First-principles data

compound & symmetry & theory & result \\
\hline
monoclinic lithium metaarsenite & P2_1/c & r2SCAN+rVV10 & in-plane effective electron mass m*_e,∥ 1.4 m_e; electron density-of-states effective mass 4.8 m_e; N_C (300 K) 2.7e+20 per cm³; energy difference between the first and second conduction bands 0.00 eV; effective mass of a hole (m*_h) 2.6 m_e; in-plane hole effective mass 8.5 m_e \\
ScI2Br & Immm & r2SCAN+rVV10 & in-plane effective electron mass m*_e,∥ 0.70 m_e; electron density-of-states effective mass 2.0 m_e; N_C (300 K) 7.1e+19 per cm³; energy difference between the first and second conduction bands 0.35 eV; effective mass of a hole (m*_h) 0.89 m_e; in-plane hole effective mass 0.89 m_e \\
monoclinic GeAsP & P2_1 & r2SCAN+rVV10 & in-plane effective electron mass m*_e,∥ 0.31 m_e; electron density-of-states effective mass 0.72 m_e; N_C (300 K) 1.5e+19 per cm³; energy difference between the first and second conduction bands 1.07 eV; effective mass of a hole (m*_h) 0.45 m_e; in-plane hole effective mass 0.64 m_e \\
triclinic AgSO4·H2O & P-1 & r²SCAN & in-plane effective electron mass m*_e,∥ 23 m_e; electron density-of-states effective mass 11 m_e; N_C (300 K) 9.2e+20 per cm³; energy of the next same-spin conduction band above the lowest conduction band 0.10 eV; effective mass of a hole (m*_h) 15 m_e; in-plane hole effective mass 13 m_e \\
Y2SnCl8 & C2/m & r2SCAN+rVV10 & in-plane effective electron mass m*_e,∥ 1.3 m_e; electron density-of-states effective mass 1.4 m_e; N_C (300 K) 4.3e+19 per cm³; energy difference between the first and second conduction bands 0.34 eV; effective mass of a hole (m*_h) 3.0 m_e; in-plane hole effective mass 2.7 m_e \\
monoclinic LaAgBr4 & C2/m & r2SCAN+rVV10 & in-plane effective electron mass m*_e,∥ 2.8 m_e; electron density-of-states effective mass 4.6 m_e; N_C (300 K) 2.5e+20 per cm³; energy difference between the first and second conduction bands 0.26 eV; effective mass of a hole (m*_h) 1.4 m_e; in-plane hole effective mass 1.1 m_e \\
triclinic VSbO2F6 & P-1 & r2SCAN+rVV10 & in-plane effective electron mass m*_e,∥ 12 m_e; electron density-of-states effective mass 15 m_e; N_C (300 K) 1.5e+21 per cm³; energy difference between the first and second conduction bands 0.14 eV; effective mass of a hole (m*_h) 16 m_e; in-plane hole effective mass 11 m_e \\
PtP2S6 & C2 & r2SCAN+rVV10 & in-plane effective electron mass m*_e,∥ 0.90 m_e; electron density-of-states effective mass 1.9 m_e; N_C (300 K) 6.4e+19 per cm³; energy difference between the first and second conduction bands 0.34 eV; effective mass of a hole (m*_h) 1.7 m_e; in-plane hole effective mass 1.4 m_e \\
monoclinic ScPaS4 & C2/m & r2SCAN+rVV10 & in-plane effective electron mass m*_e,∥ 2.6 m_e; electron density-of-states effective mass 6.7 m_e; N_C (300 K) 4.3e+20 per cm³; energy difference between the first and second conduction bands 0.06 eV; effective mass of a hole (m*_h) 0.93 m_e; in-plane hole effective mass 0.84 m_e \\
monoclinic PtSeO3 & P2_1/m & r2SCAN+rVV10 & in-plane effective electron mass m*_e,∥ 1.5 m_e; electron density-of-states effective mass 5.0 m_e; N_C (300 K) 2.8e+20 per cm³; energy difference between the first and second conduction bands 0.00 eV; effective mass of a hole (m*_h) 2.2 m_e; in-plane hole effective mass 1.9 m_e \\
monoclinic In2UI4Cl2 & C2/m & r2SCAN+rVV10 & in-plane effective electron mass m*_e,∥ 5.3 m_e; electron density-of-states effective mass 3.1 m_e; N_C (300 K) 1.3e+20 per cm³; energy of the next same-spin conduction band above the lowest conduction band 0.04 eV; E_CBM(opposite spin) − E_CBM 0.86 eV; effective mass of a hole (m*_h) 8.0 m_e \\
triclinic C6H8O4Zn & P-1 & r2SCAN+rVV10 & in-plane effective electron mass m*_e,∥ 4.7 m_e; electron density-of-states effective mass 4.8 m_e; N_C (300 K) 2.6e+20 per cm³; energy difference between the first and second conduction bands 0.05 eV; effective mass of a hole (m*_h) 5.8 m_e; in-plane hole effective mass 4.7 m_e \\
triclinic Sb4O2S3 & P-1 & r2SCAN+rVV10 & in-plane effective electron mass m*_e,∥ 0.67 m_e; electron density-of-states effective mass 0.90 m_e; N_C (300 K) 2.1e+19 per cm³; energy difference between the first and second conduction bands 0.77 eV; effective mass of a hole (m*_h) 1.0 m_e; in-plane hole effective mass 0.98 m_e \\
monoclinic C6H4AgN3O3 & P2_1/c & r2SCAN+rVV10 & in-plane effective electron mass m*_e,∥ 11 m_e; electron density-of-states effective mass 15 m_e; N_C (300 K) 1.5e+21 per cm³; energy difference between the first and second conduction bands 0.00 eV; effective mass of a hole (m*_h) 13 m_e; in-plane hole effective mass 8.8 m_e \\
orthorhombic LiCO2Br & Pmmn & r2SCAN+rVV10 & in-plane effective electron mass m*_e,∥ 0.56 m_e; electron density-of-states effective mass 0.52 m_e; N_C (300 K) 9.5e+18 per cm³; energy difference between the first and second conduction bands 0.60 eV; effective mass of a hole (m*_h) 4.2 m_e; in-plane hole effective mass 2.8 m_e \\
BeHBr & Cmc21 & r2SCAN+rVV10 & in-plane effective electron mass m*_e,∥ 0.51 m_e; electron density-of-states effective mass 1.4 m_e; N_C (300 K) 4.3e+19 per cm³; energy difference between the first and second conduction bands 0.89 eV; effective mass of a hole (m*_h) 1.3 m_e; in-plane hole effective mass 1.7 m_e \\